Computed values

Compound	Symmetry	Case	Method	Result
cubic Ir	Fm3̄m	vacancy-mediated migration of Co, substituting for Ir, as a complex with a vacant Ir site	optB86b-vdW on r2SCAN geometries	local magnetic moment on Co in the transition state 0.91 μB
Cu	Fm-3m	Co on Cu's site at the top of the slip by 1/6[11-2] on (111)	r2SCAN	magnetic moment of the cobalt atom on the lattice site closest to the fault 1.84 μB; μ(Co) far from the fault 1.83 μB
tetragonal Ti₂N	P4₂/mnm	vacancy-mediated migration of Co, substituting for Ti, as a complex with a vacant Ti site	r2SCAN	μ(Co) in the lowest-energy state 1.22 μB; ΔV_rel (ground state) -7.6 Å3; minimum Co-N distance in the ground state 1.98 Å
hexagonal AlV₂C	P6₃/mmc	Co interstitial migration	r2SCAN	μ(Co) in the lowest-energy state 0.56 μB; ΔV_rel (ground state) 10.5 Å3; minimum Co-Al distance in the ground state 2.11 Å; minimum Co-V distance in the ground state 2.68 Å